First-principles data

| Compound | Space group | Method | Shear modulus [GPa] | Young's modulus [GPa] |
|---|---|---|---|---|
| HfMgK2Te4 | #10 | r²SCAN+rVV10 | 20 | 50 |
| GdSeI | #59 | r²SCAN+rVV10 | 14 | 34 |
| InHf3B5 | #187 | r2SCAN | 113 | 282 |
| Zn2CuNiSb | #156 | r²SCAN+rVV10 | 44 | 116 |